Calculated properties

Calculations on trigonal AcH2I [#164] with r2SCAN+rVV10 yield a volume per atom of 23.0 Å³/atom.
With r2SCAN+rVV10, we obtain for KPuS2 [R-3m] a Vzz at the K nucleus of -1.48 ×10²¹ V/m², a quadrupole asymmetry parameter for potassium of 0.02, an unsigned quadrupole coupling constant (QCC) of K of 2.16 MHz, a highest-frequency K NQR line of 1.08 MHz, a Vzz at the S nucleus of -0.72 ×10²¹ V/m² and a quadrupole asymmetry parameter for sulfur of 0.44.
With DFT (r2SCAN), we obtain for orthorhombic Ba2Pt9Al16 intermetallic [#71] a distance between the nearest platinum and aluminum atoms of 2.50 angstrom and a distance between the nearest barium and aluminum atoms of 3.39 angstrom.
As measured, HfO2 (phase not stated) has a smallest direct gap of 5.9 eV and a band gap of 5.6 eV (approximate, gate dielectric). Calculations on HfO2 [Pmn21] with hybrid DFT (HSE06) yield a calculated minimum direct band gap of 5.80 eV, a calculated energy gap including spin-orbit interaction of 5.44 eV and a calculated smallest same-k valence-to-conduction gap with SOC of 5.68 eV.
Calculations on NiCu4Al5 [C2/m] with DFT (r2SCAN) yield an imaginary part of the interband dielectric function at 0.5 eV of 49, an imaginary part of the interband dielectric function at 0.75 eV of 29, an imaginary part of the interband dielectric function at 1 eV of 18, an imaginary part of the interband dielectric function at 1.25 eV of 12, an imaginary part of the interband dielectric function at 1.5 eV of 11 and an imaginary part of the interband dielectric function at 2 eV of 14.
Calculations on monoclinic Zr4Rh5Ir intermetallic [#12] with DFT (r2SCAN) yield a DOS at the Fermi level of 0.40 per eV per atom.
Calculations on monoclinic La2GaSi2 (lanthanum gallium silicide) [#12] with DFT (r2SCAN) yield a bare intraband plasma frequency ħω_p of 2.38 eV, a minimum unscreened plasma energy over polarizations of 2.20 eV, a lowest plasmon energy ħω_pl of 13.39 eV, a solar absorptance at zero transmittance of 48 %, a daylight transmittance of a 10 nm film of 27 % and a width of the hyperbolic frequency range of 0.00 eV.
Calculations on hexagonal Zr4ZnC3 (zirconium zinc carbide) [#194] with DFT (r2SCAN) yield a volume per atom of 15.1 Å³/atom.
With DFT (r2SCAN), we obtain for tetragonal Hf2Pt2Sn intermetallic [#127] a volume-normalized absorption cross section of a small nanosphere in water (400–700 nm) of 13 μm²/μm³ and a volume-normalized absorption cross section of a small nanosphere in water (700–1350 nm) of 3.7 μm²/μm³.
Calculations on hexagonal YCuSn intermetallic [#186] with DFT (r2SCAN) yield a formation enthalpy of -0.67 eV/atom.
With r2SCAN+rVV10, we obtain for monoclinic V2Te3 (vanadium telluride) [#12] a stiffness coefficient c11 of 33.0 GPa, a stiffness coefficient c12 of 11.0 GPa, a stiffness coefficient c13 of 9.0 GPa, a stiffness coefficient c22 of 88.9 GPa, a stiffness coefficient c23 of 25.6 GPa and a stiffness coefficient c33 of 94.6 GPa.
Calculations on rhombohedral BaZn2Ga intermetallic [#166] with DFT (r2SCAN) yield a number of electrons in occupied 4p states per Ga atom of 3.6 and a band center ε_4p − EF of occupied Ga states of -2.61 eV.